{"compound": "GaInO4Zn", "space_group": "P2/m", "system": "Hf atom occupying an In lattice site adjacent to an O vacancy (Hf_In–V_O), cation-ordered model, In site with 6 nearest-neighbour O averaging 2.19 Å, O site with 1 Ga and 3 In nearest neighbours averaging 2.15 Å, net spin moment 0 μB for charge +3 and 1 μB for charge +2", "method": "HISS", "remark": "one charge is never the lowest (negative U); the pair isn't bound at some charges; such values missed their lab check", "relaxation energy (charge +3, from the geometry of charge +2) [eV]": 1.25, "Huang Rhys factor (charge +3, from the geometry of charge +2)": 50, "effective phonon energy (charge +3, along the +3/+2 configuration coordinate) [meV]": 21, "effective phonon energy (charge +2, along the +3/+2 configuration coordinate) [meV]": 20, "emission width at 0 K (hole capture at charge +2) [eV]": 0.48}
{"compound": "monoclinic HfO2", "space_group": "P21/c", "system": "Sr on Hf's site next to interstitial H, net spin 0 μB at charge +1 and 1 μB at charge 0", "method": "DD-r²SCAN", "remark": "one charge is never the lowest (negative U); from an extrapolated curve; such values missed their lab check", "relaxation energy (charge +1, from the geometry of charge 0) [eV]": 3.13, "Huang Rhys factor (charge +1, from the geometry of charge 0)": 73}
{"compound": "β-N4Si3", "system": "Si-on-N antisite adjacent to a N vacancy (Si_N–V_N), N sites: CN = 3 to Si, d_avg = 1.73 Å, and CN = 3 to Si, d_avg = 1.74 Å, M = 1 μB (q = +3), 0 μB (q = +2)", "method": "HISS", "remark": "the pair isn't bound at some charges; such values missed their lab check", "relaxation energy (charge +3, from the geometry of charge +2) [eV]": 0.73, "Huang Rhys factor (charge +3, from the geometry of charge +2)": 12, "effective phonon energy (charge +3, along the +3/+2 configuration coordinate) [meV]": 49, "relaxation energy (charge +2, from the geometry of charge +3) [eV]": 0.79, "Huang Rhys factor (charge +2, from the geometry of charge +3)": 13, "effective phonon energy (charge +2, along the +3/+2 configuration coordinate) [meV]": 52}
{"compound": "wurtzite GaN", "space_group": "P6_3mc", "system": "Ge atom occupying a N lattice site (Ge_N), spin magnetic moments of 1 and 2 μB in charge states +4 and +3, respectively, metastable in charge state +4", "method": "HISS", "remark": "it has rearranged away from the named sites; one charge is never the lowest (negative U); the same atoms are lower as another defect; the spin is unsure; a lower electronic state was found; such values missed their lab check", "relaxation energy (charge +4, from the geometry of charge +3) [eV]": 0.95, "relaxation energy (charge +3, from the geometry of charge +4) [eV]": 2.11}
{"compound": "alpha-quartz SiO2", "space_group": "P3221", "system": "interstitial Cu, net spin 0 μB at charge +1 and 1 μB at charge 0", "method": "r²SCAN", "remark": "one charge is never the lowest (negative U); such values missed their lab check", "relaxation energy (charge +1, from the geometry of charge 0) [eV]": 2.81}
{"compound": "beta-Ga2O3", "space_group": "C2/m", "system": "interstitial Ga, net spin 0 μB at charge +3 and 1 μB at charge +2", "method": "HISS", "remark": "one charge is never the lowest (negative U); such values missed their lab check", "relaxation energy (charge +3, from the geometry of charge +2) [eV]": 1.84, "Huang Rhys factor (charge +3, from the geometry of charge +2)": 47, "effective phonon energy (charge +3, along the +3/+2 configuration coordinate) [meV]": 36, "effective phonon energy (charge +2, along the +3/+2 configuration coordinate) [meV]": 39}
{"compound": "4H-CSi", "system": "Hg atom occupying a Si lattice site (Hg_Si), Si_h site, net magnetic moment 1 μB when the charge is -1 and 0 μB when it is -2", "method": "DD-r²SCAN", "remark": "such values missed their lab check", "relaxation energy (charge -1, from the geometry of charge -2) [eV]": 0.29, "Huang Rhys factor (charge -1, from the geometry of charge -2)": 5.8, "effective phonon energy (charge -1, along the -1/-2 configuration coordinate) [meV]": 40, "relaxation energy (charge -2, from the geometry of charge -1) [eV]": 0.32, "Huang Rhys factor (charge -2, from the geometry of charge -1)": 6.0, "effective phonon energy (charge -2, along the -1/-2 configuration coordinate) [meV]": 44}
{"compound": "diamond cubic Si", "space_group": "Fd-3m", "system": "Y on Si's site, net spin 1 μB at charge 0 and 0 μB at charge -1", "method": "HSE06", "remark": "such values missed their lab check", "relaxation energy (charge 0, from the geometry of charge -1) [eV]": 0.12, "Huang Rhys factor (charge 0, from the geometry of charge -1)": 14, "effective phonon energy (charge 0, along the 0/-1 configuration coordinate) [meV]": 8, "relaxation energy (charge -1, from the geometry of charge 0) [eV]": 0.16, "Huang Rhys factor (charge -1, from the geometry of charge 0)": 15, "effective phonon energy (charge -1, along the 0/-1 configuration coordinate) [meV]": 11}
{"compound": "monoclinic ZrO2", "space_group": "P21/c", "system": "vacancy of Zr, net spin 0 μB at charge -2 and 1 μB at charge -3, in a metastable form at charge -2", "method": "HISS", "remark": "one charge is never the lowest (negative U); a lower electronic state was found; from an extrapolated curve; such values missed their lab check", "relaxation energy (charge -3, from the geometry of charge -2) [eV]": 4.85}
{"compound": "zincblende InP", "system": "Ga atom occupying a P lattice site (Ga_P), spin magnetic moments of 0 and 1 μB in charge states +4 and +3, respectively, metastable in charge state +3", "method": "HSE06", "remark": "it has rearranged away from the named sites; one charge is never the lowest (negative U); such values missed their lab check", "relaxation energy (charge +4, from the geometry of charge +3) [eV]": 0.32, "Huang Rhys factor (charge +4, from the geometry of charge +3)": 31, "effective phonon energy (charge +4, along the +4/+3 configuration coordinate) [meV]": 10, "relaxation energy (charge +3, from the geometry of charge +4) [eV]": 0.19, "Huang Rhys factor (charge +3, from the geometry of charge +4)": 19, "effective phonon energy (charge +3, along the +4/+3 configuration coordinate) [meV]": 9}
{"compound": "cubic In2O3", "system": "native O interstitial (O_i), total spin moment of 1 μB in the -1 charge state and 0 μB in the -2 charge state", "method": "DD-r²SCAN", "remark": "one charge is never the lowest (negative U); such values missed their lab check", "relaxation energy (charge -1, from the geometry of charge -2) [eV]": 1.20, "Huang Rhys factor (charge -1, from the geometry of charge -2)": 40, "effective phonon energy (charge -1, along the -1/-2 configuration coordinate) [meV]": 27, "relaxation energy (charge -2, from the geometry of charge -1) [eV]": 1.56, "Huang Rhys factor (charge -2, from the geometry of charge -1)": 46, "effective phonon energy (charge -2, along the -1/-2 configuration coordinate) [meV]": 31}